| formula | case | method | remark | adsorption energy E_ads (negative = exothermic) [eV] |
|---|---|---|---|---|
| MeSO3H adsorbed on α-cristobalite SiO2(101) with 2.4 OSiMe3 and 2.4 OH per nm² | coverage 0.61 per nm², intact | HSE06-D3//r2SCAN+rVV10 | not checked against measurements; distant slab atoms move, so it may depend on the cell's size; one of several forms of this termination | -0.85 |